Computed values

compound	space group	case	functional	remark	result
a-InGaZnO (In:Ga:Zn = 4:1:1)	-	H atom (of a hydroxyl; nearest O at 0.985 and 1.81 Å; its O has In at 2.14 Å (which has 6 O), In at 2.21 Å (5 O)) at interstitial H (charge -1; as a hydroxyl; nearest metals In at 2.6 Å, In at 2.7 Å, In at 2.7 Å, In at 3.0 Å and In at 3.1 Å)	DFT (r2SCAN)	such values missed their lab check, which had only other elements; a learned potential made the glass; it may ionize in a larger cell; metals trap two of the electrons, and in HSE06 such forms are almost never as stable as charge +1	NQCC C_Q for ²H 0.236 MHz; EFG asymmetry parameter η 0.03
amorphous In-Ga-Zn oxide (In:Ga:Zn = 1:1:2)	-	In atom (bonded to 5 O; 3.74 Å from the defect) at an O vacancy (charge +2; the missing O was bonded to 2 In and 2 Zn; nearest metals Zn at 2.3 Å, In at 2.3 Å, In at 2.4 Å, Zn at 2.9 Å and Zn at 3.2 Å)	DFT (r2SCAN)	such values missed their lab check, which had only other elements; a learned potential made the glass; includes a lasting rearrangement of the glass	¹¹⁵In nuclear quadrupole coupling constant (C_Q) -190 MHz; EFG asymmetry parameter η 0.75
amorphous ternary oxide containing indium and zinc in a mole ratio of 1 to 5	-	O atom (bonded to 4 Zn; 3.19 Å from the defect) at an O vacancy with one H 2.2 Å away (charge -1; as H on metal; the missing O was bonded to 4 Zn; the metals nearest to the vacant site are Zn at 1.6 Å, Zn at 1.6 Å, Zn at 1.9 Å, Zn at 2.3 Å and Zn at 3.4 Å)	DFT (r2SCAN)	such values missed their lab check; a learned potential made the glass; it may ionize in a larger cell; metals trap two of the electrons, and in HSE06 such forms are almost never as stable as charge +1	oxygen-17 quadrupolar coupling C_Q 1.69 MHz; EFG asymmetry parameter η 0.48
monoclinic HfO₂	-	hafnium-site lanthanum paired with a copper interstitial, charge-state-specific ground-state geometry	DD-r²SCAN	not checked against measurements	P_min (q = 0), lowest principal value of the elastic dipole tensor Pij (P > 0 for expansion) 17.2 eV; second-largest principal component of the elastic dipole tensor for charge state 0 (positive if the defect expands the lattice) 23.3 eV; largest principal value of the elastic dipole tensor in charge state 0 (positive for lattice expansion) 35.1 eV
thermal ALD of Ru on Ru(101̄5) using sequential pulses of Ru(C₆H₆)(chd), O₂ and H₂	-	doses: 10 Pa for 2 s then 100 Pa for 10 s then 100 Pa for 10 s, with 5 s purges, chd: 1,3-cyclohexadiene	a mean-field microkinetic model on r²SCAN+rVV10//rev-vdW-DF2 (worse than guessing on published processes)	this model missed its lab check; every site acts as a step edge in the model; the precursor already loosens a ligand as it lands; the model has no sink for the precursor's carbon, so any that stays limits growth; near this end, the cycles swing, perhaps falsely, and their mean is taken	lower limit of the ALD temperature window (scanned from 50 to 400 °C) 300 °C
reaction Sc(N(CH3)2)3(g) + SiH3N(CH3)2(g) → ScSi(s) + 4 CH3NCH2(g) + 7/2 H2(g)	-	-	CCSD(T) with measured sublimation enthalpies and rev-vdW-DF2's formation energy of the solid	-	change in enthalpy on reaction, ΔH, at 298 K 3.56 eV
gas-phase dissociative ionization e⁻ + YCl2(NEt2) → YCl2⁺ + NEt2 + 2 e⁻	-	-	B2GP-PLYP-D3(BJ)//ωB97X-D3(BJ)	not checked against measurements	0 K thermochemical limit for the reaction 10.48 eV
BCl₃ adsorption on GaN(0001) with F coverage of three quarters relative to the top Ga atoms	-	molecularly adsorbed at 0.95 per nm²	r²SCAN+rVV10	not checked against measurements; the slab has an unscreened polarization field; a bond of the surface opens	adsorption energy E_ads (negative = exothermic) -1.96 eV
reaction Si(SiH₃)(OH)₂-SiH₃ + OH⁻ (Si-Si cleavage, aqueous, Si cluster model)	-	2 extra explicit H2O, [etchant] = 1 M, associative pathway	r²SCAN-D4/SMD//B3LYP-D4	this method missed its lab check	relative Gibbs energy of the pre-reactive complex (25 °C, separated reactants as zero) -30.8 kJ/mol; ΔG‡(TS1) vs. separated reactants (Si–O formation, 25 °C) 18.6 kJ/mol; Gibbs free energy at 25 °C of adduct intermediate Int1 referenced to the infinitely separated reactants 3.5 kJ/mol; ΔG(TS2, Si–Si cleavage) vs. separated reactants at 25 °C 7.0 kJ/mol; Gibbs energy of the 2nd intermediate with respect to the infinitely separated reactants at 25 °C (bond ruptured, new group attached to the centre) -28.8 kJ/mol; TS3 free energy referenced to the free reactants (H transfer, 25 °C) -36.8 kJ/mol
adsorbate-free cubic-phase TaN(100) with structural distortion	-	surface Ta atom (bonded to 4 N, and to P of the adsorbate; 0.7 Å below the adsorbate-free surface's top heavy atom; one of 2 alike) beside reacted PCl3 (split into P (on N and Ta) and 3 × Cl (on Ta)), 0.65 nm⁻² coverage	r²SCAN ΔSCF on r²SCAN+rVV10 geometries	its lab check passed, but had no case like this; the thin slab distorts; the surface is metastable, as it has a lower form; the slab is probably too thin, so it may be 0.4 eV off; other products may be lower	Ta 4f7/2 core-level shift with respect to the substrate line -0.54 eV; Ta 4f7/2 XPS shift due to initial-state effects, measured from the substrate's own peak -0.66 eV; final-state component of the Ta 4f7/2 CLS (referenced to the substrate line) 0.12 eV
C	Fd3̄m	substitutional beryllium paired with substitutional oxygen, charge -2, atom: Be with 1 O at 1.59 Å and 3 C at 1.64 to 1.65 Å, part of the defect	r²SCAN ΔSCF	such values missed their lab check, which had only other elements; one k-point can split like atoms by about 0.3 eV	ΔEB(Be 1s) relative to Be_C (q = -2) 1.71 eV
gas-phase ligand exchange Ti(CH3)2Cp2 + Zn(C2H5)2 → Ti(C2H5)(CH3)Cp2 + Zn(C2H5)(CH3)	-	-	PW6B95-D3(BJ)//ωB97X-D3(BJ)	not checked against measurements	ΔHr(T = 298 K) -8.9 kJ/mol
adsorbed CH₃C(CH)O on Al/Ru-terminated RuAl(110)	-	-	rev-vdW-DF2	-	internal C-O bond length of the adsorbate 1.36 angstrom
gas-phase dissociative electron attachment e⁻ + MgCp(iPr) → MgCp + iPr⁻	-	-	r²SCAN-D4//ωB97X-D3(BJ)	not checked against measurements	0 K thermochemical limit for the reaction 2.30 eV
pristine Cu(111)	-	C atom (in CH3; bonded to 3 H, and to 3 Cu of the surface) of reacted CdMe2 (split into CH3Cd (on Cu) and CH3 (on Cu)), 1.14 nm⁻² coverage	PBEsol ΔSCF on r²SCAN+rVV10 geometries	its lab check passed, but had no case like this; other products may be lower	C 1s core-level binding energy relative to EF (calibrated against one experimental peak) 283.74 eV
amorphous SiO2 with 4.1 OH per nm²	-	etch step (*O)2SiF(OH) + HCl(g) → (*O)2SiClF + H2O(g) (HCl replacing OH), at a site where one Si atom starts bonded to F at 1.59, O at 1.59, O at 1.61, O at 1.63 Å, 1.45 nm² cell	r²SCAN+rVV10	one patch of a glass that a learned potential made; one site of one small amorphous model; the reference surface relaxed to a lower form; the surface is metastable, as it has a lower form	ΔZPE of adsorption before reaction 0.06 eV
wurtzite CdS	-	gold interstitial	r²SCAN+rVV10 with HSE06 band edges + a hydrogenic model with r²SCAN's band mass	a lower state may be missing; spin-orbit coupling matters here, and is left out; less sure for a partly filled d or f shell	E(0/+) - E_VBM 2.20 eV; E_CBM - E(0/+) 0.03 eV
(2×1)-reconstructed Si₀.₅Ge₀.₅(100) surface with each dimer atom terminated by one chlorine atom	-	etch step (*Si)2SiCl2 → the surface without it + SiCl2(g) (SiCl2 leaving; once the site has reacted with 1 HCl), at the Si that starts bonded to Cl at 2.06, Cl at 2.07, Si at 2.36 and Si at 2.38 Å, whose 2.36 Å bond breaks, whose 2.38 Å bond breaks, 1.22 nm² cell	RPBE//r²SCAN+rVV10	r2SCAN+rVV10 missed its lab check on desorption; includes the strain of a crowded layer; one random arrangement of the alloy; other bonds change too	ΔE_rxn (to separated products) 1.20 eV; E_des of the gaseous product -0.31 eV
Ge	-	vacancy paired with a hydrogen interstitial, overall spin moment 1 μB when the defect charge is -2, 0 μB when it is -3	HISS	from an extrapolated curve; such values missed their lab check	relaxation energy in charge state -2, from the equilibrium geometry of charge state -3 0.15 eV; dimensionless Huang–Rhys coupling constant S for the defect relaxing in charge state -2 from its charge -3 geometry 12
silicon (100) surface (2×1) whose dimers each carry one hydrogen atom and one OH group, with all the groups on the same side of the row	-	surface Si atom (bonded to H, O and 2 Si; 1.4 Å below the adsorbate-free surface's top heavy atom; one of 2 alike) beside reacted GeCl4 (split into Cl3Ge (on Si) and Cl (on Si)), 0.85 nm⁻² coverage	r²SCAN on r²SCAN+rVV10 geometries	the surface is metastable, as it has a lower form; includes a rearrangement of the slab; other products may be lower	ground-state q_Bader(Si) 1.60 e; Bader charge on core-ionised Si, counting the hole's positive charge 0.49 e
Si₃N₄/GaN (polar faces)	-	N atom (bonded to 3 Si at 1.71 to 1.83 Å; 4.8 Å from the defect's centre; 5.3 Å into the amorphous Si3N4 from the interface at the N face (000-1) of GaN) at an N vacancy (charge -1; 5.1 Å into the amorphous Si3N4 from the interface at the Ga face (0001) of GaN) in a stack	PBEsol ΔSCF on HSE06 geometries	atoms' shifts narrowly missed their lab check; one small model of the interface; includes a wider rearrangement of the stack; atoms move off their sites; a lower structure may be missing; includes this model's interface dipole	N 1s binding energy minus its average over interior sites of the GaN without the defect -0.35 eV; N 1s initial-state shift with respect to the average binding energy in the interior of the GaN without the defect -1.12 eV; core-hole relaxation part of the N 1s chemical shift with respect to the mean line inside the defect-free GaN 0.77 eV
HF adsorbed on Si-terminated ZrSi2(021) (axes c < a < b)	-	-	rev-vdW-DF2	-	nearest-neighbour F_ads–Zr_surf distance 2.41 angstrom; internal F-H bond length of the adsorbate 1.02 angstrom
Cu diffusion along the Σ5 (001) twist grain boundary in fcc Rh	-	-	DFT-PBEsol	the same calculation in r2SCAN missed its lab check; may depend on the cell's width	relative energy of the Cu interstitial or interstitialcy, referenced to the most stable Cu state there 1.29 eV
an adlayer of SiF on Ir(100)	-	1.19 nm² cell	rev-vdW-DF2	a forced packing, past saturation	work function Φ at 13.4 nm⁻² 6.05 eV; mean atoms-in-molecules (Bader) net charge per adsorbate at 13.4 per square nanometre 1.32 e